Computed values

Calculations on a shorted capacitor of polar (Pca21) ZrO2 (001) between Ti-ended TiN(111) electrodes (8 cation planes thick, rock-salt TiN strained to fit the film, abrupt single-domain model, polarization counted from cubic fluorite, with 1 O added for each outermost cation at its top interface) with PBEsol on r2SCAN+rVV10 geometries (remark: not checked against measurements; such voltages were far off in lab checks, mostly with the wrong sign) yield a built-in voltage V_bi (top minus bottom electron barrier, D = 0) of 0.44 V.
With r2SCAN, we obtain for Zn2SnO4 (P4122) with substitutional Mo_Zn on 3.12% of Zn sites, 7.7×10²⁰ /cm³ (neutral dopant in a periodic supercell, site coordinated by 6 O, undoped r2SCAN lattice parameters, without SOC) (remark: not checked against measurements; one dopant per cell can't show mixed charge states) a no. of mobile electrons per dopant atom of 1.